Computed values

Crystal  System  Functional  Remark  Result
breaking of the germanium-germanium bond in GeH$_{2}$(GeH$_{3}$)-GeH$_{3}$ (a molecular model of germanium) by the OH⁻ ion in water  6 additional explicit water molecules, 1 M etchant, direct pathway without adduct formation  ωB97M-V/C-PCM//B3LYP-D4  this method missed its lab check  ΔG of the reactant complex vs. separated reactants (25 °C) 40.3 kJ mol⁻¹; relative free energy of the post-cleavage intermediate carrying a new group on its center (25 °C, sum of isolated reactants set to zero) 80.7 kJ mol⁻¹; ΔG(separated reactants → TS2) at 25 °C (H transfer) 109.5 kJ mol⁻¹; ΔG$_{PC}$ relative to isolated reactants (T = 25 °C) 40.5 kJ mol⁻¹
HF-mediated Ge–Se bond scission in the GeSe model cluster GeH$_{2}$(OH)-SeGeH$_{3}$ in water  microsolvated by 3 extra waters, 1 mol/L etchant, associative route  ωB97M-V/C-PCM//B3LYP-D4  this method missed its lab check  ΔG of the reactant complex vs. separated reactants (25 °C) 27.4 kJ mol⁻¹; free energy of activation from the separated reactants to the first transition state at 25 °C (Ge–F bond formation with 2 hydrogen transfers) 63.3 kJ mol⁻¹; ΔG(separated reactants → intermediate adduct) at 25 °C 59.2 kJ mol⁻¹; ΔG‡(TS2) with respect to the separated reactants for Ge–Se bond scission at 25 °C 76.4 kJ mol⁻¹; ΔG$_{PC}$ relative to isolated reactants (T = 25 °C) 45.2 kJ mol⁻¹
HCl-mediated Ge–Se bond scission in the GeSe model cluster GeH$_{2}$(OH)-SeGeH$_{3}$ in water  3 more waters included explicitly, 1 mol dm⁻³ etchant with its components already associated, proceeds associatively  LC-ωPBE-D3(BJ)/SMD//B3LYP-D4  this method missed its lab check  ΔG of the reactant complex vs. separated reactants (25 °C) 11.3 kJ mol⁻¹; ΔG(separated reactants → intermediate adduct) at 25 °C 38.8 kJ mol⁻¹; ΔG‡(TS2) with respect to the separated reactants for Ge–Se bond scission at 25 °C 56.1 kJ mol⁻¹; ΔG$_{PC}$ relative to isolated reactants (T = 25 °C) 25.3 kJ mol⁻¹
aqueous oxidation of the Ge-Ge bond of GeH3-GeH3 (a cluster model of germanium) by peracetic acid with HF  3 extra waters included explicitly, relative to the preassociated etchant at 1 M, single-step oxidation path  PBE0-D3(BJ)/SMD//B3LYP-D4  this method missed its lab check  ΔG of the reactant complex vs. separated reactants (25 °C) 25.3 kJ mol⁻¹; G$_{TS}$ − G$_{reactants}$ (separated reactants) for making 2 Ge-O bonds, breaking Ge-Ge and O-O and transferring H, at 25 °C 134.7 kJ mol⁻¹; ΔG$_{PC}$ relative to isolated reactants (T = 25 °C) -331.9 kJ mol⁻¹
Zn-O bond cleavage in Zn(OH)(H$_{2}$O)$_{2}$-OSn(OH)$_{3}$ (a cluster model for In, Ga, Zn or Sn oxides such as IGZO or ITO) by HF$_{2}$⁻ in aqueous solution  3 additional explicit waters, etchant concentration 1 mol/L, via initial coordination of the entering group to the metal  ωB97M-V/C-PCM//B3LYP-D4  this method missed its lab check; includes the metal's uptake of water; the metal may hold too few waters; forms with a further bridge, which can be much lower, were left out  ΔG of the reactant complex vs. separated reactants (25 °C) -119.8 kJ mol⁻¹
the aqueous cleavage of the Zn-O bond of Zn(OH)(H2O)2-OIn(OH)2(H2O) (a cluster model of an oxide of In, Ga, Zn or Sn, such as IGZO or ITO) by H3PO4  3 further explicit waters, etchant at 1 mol/L, a path on which the metal first binds the new group  ωB97M-V/SMD//B3LYP-D4  this method missed its lab check; includes the metal's uptake of water; the metal may hold too few waters; forms with a further bridge, which can be much lower, were left out  ΔG of the reactant complex vs. separated reactants (25 °C) -73.4 kJ mol⁻¹; ΔG of TS1 for Zn-O bond formation at 25 °C with respect to the separate reactants -65.9 kJ mol⁻¹; ΔG of the intermediate vs. separated reactants (bond intact, new ligand other than H2O on the metal, 25 °C) -87.0 kJ mol⁻¹; Gibbs free energy of TS2 (Zn–O bond cleavage with H transfer) relative to the separated reactants at 25 °C -54.4 kJ mol⁻¹
the aqueous cleavage of the Si-O bond of SiF3-OSiF3 (a cluster model of SiO2) by water (helped by H3PO4)  3 further explicit waters, etchant at 1 mol/L, associative path  ωB97M-V/C-PCM//B3LYP-D4  this method missed its lab check  ΔG of the reactant complex vs. separated reactants (25 °C) 37.9 kJ mol⁻¹; ΔG of TS1 for Si-O bond formation at 25 °C with respect to the separate reactants 40.7 kJ mol⁻¹; G$_{rel}$ of the 1st intermediate (adduct, T = 25 °C, referenced to separated reactants) 9.5 kJ mol⁻¹; Gibbs free energy of the second intermediate (adduct) relative to the separated reactants at 25 °C 12.0 kJ mol⁻¹; Gibbs energy ΔG at 25 °C of transition state 3 (silicon–oxygen bond cleavage accompanied by hydrogen transfer) referenced to infinitely separated reactants 25.0 kJ mol⁻¹; ΔG$_{PC}$ relative to isolated reactants (T = 25 °C) 20.0 kJ mol⁻¹
the aqueous cleavage of the B-O bond of [B(OH)F2-OSiH3]⁻ (a cluster model of borosilicate glass) by HF with H3O⁺  3 further explicit waters, etchant at 1 mol/L, its parts already together, dissociative path  ωB97M-V/C-PCM//B3LYP-D4  this method missed its lab check  ΔG of the reactant complex vs. separated reactants (25 °C) -30.7 kJ mol⁻¹; ΔG$_{PC}$ relative to isolated reactants (T = 25 °C) -43.3 kJ mol⁻¹
acidic hydrolysis of Ge(OH)$_{3}$-OSiH$_{3}$ (model cluster for the oxide of SiGe) at its Ge–O bond using H$_{3}$O⁺ in aqueous medium  1 further explicit water, etchant at 1 mol/L, associative path  ωB97M-V/SMD//B3LYP-D4  this method missed its lab check; with so few waters the separated reactants lie too high, so the etchant seems too reactive  ΔG of the reactant complex vs. separated reactants (25 °C) 24.3 kJ mol⁻¹; G$_{rel}$ of the 1st intermediate (adduct, T = 25 °C, referenced to separated reactants) 57.8 kJ mol⁻¹; Gibbs free energy of the second intermediate (adduct) relative to the separated reactants at 25 °C 41.2 kJ mol⁻¹; Gibbs energy ΔG at 25 °C of transition state 3 (germanium–oxygen bond cleavage accompanied by hydrogen transfer) referenced to infinitely separated reactants 50.3 kJ mol⁻¹; ΔG$_{PC}$ relative to isolated reactants (T = 25 °C) 40.6 kJ mol⁻¹
Ge–F cleavage reaction of Ge(OH)$_{3}$-F with HF$_{2}$⁻ in water  microsolvated by 3 extra waters, 1 mol/L etchant, associative route  ωB97M-V/SMD//B3LYP-D4  this method missed its lab check  ΔG of the reactant complex vs. separated reactants (25 °C) 4.4 kJ mol⁻¹; Gibbs free energy of the first transition state (Ge-F bond formation and H transfer) relative to the separated reactants at 25 °C 15.1 kJ mol⁻¹; ΔG(separated reactants → intermediate adduct) at 25 °C -14.4 kJ mol⁻¹; Gibbs free energy of TS2 (Ge–F bond cleavage with H transfer) relative to the separated reactants at 25 °C 10.4 kJ mol⁻¹; ΔG$_{PC}$ relative to isolated reactants (T = 25 °C) -15.3 kJ mol⁻¹
H$_{3}$O⁺-assisted acid hydrolysis of the Ge-Ge σ bond in Ge(GeH$_{3}$)$_{3}$-GeH$_{3}$ in water (cluster model of germanium)  3 additional explicit water molecules, 1 M etchant, direct pathway without adduct formation  ωB97M-V/C-PCM//B3LYP-D4  this method missed its lab check  ΔG of the reactant complex vs. separated reactants (25 °C) 60.0 kJ mol⁻¹; G(TS) − G(separated reactants) at 25 °C for forming Ge-O, breaking Ge-Ge and transferring 2 H 225.8 kJ mol⁻¹; ΔG$_{PC}$ relative to isolated reactants (T = 25 °C) 78.9 kJ mol⁻¹
rupture of the silicon–carbon bond of the low-k organosilicate model compound Si(OSiH$_{3}$)(OH)$_{2}$-CH$_{3}$ by the NH$_{2}$O⁻ anion in an aqueous medium  microsolvated by 3 extra waters, 1 mol/L etchant, associative route  r2SCAN-D4/SMD//B3LYP-D4  this method missed its lab check  ΔG of the reactant complex vs. separated reactants (25 °C) -25.2 kJ mol⁻¹; ΔG of TS1 for Si-O bond formation at 25 °C with respect to the separate reactants 22.9 kJ mol⁻¹; ΔG(separated reactants → intermediate adduct) at 25 °C 12.3 kJ mol⁻¹; Gibbs energy at 25 °C of the second transition state, where the Si–C bond is cleaved and hydrogen is transferred, referenced to infinitely separated reactants 123.6 kJ mol⁻¹; ΔG$_{PC}$ relative to isolated reactants (T = 25 °C) -99.3 kJ mol⁻¹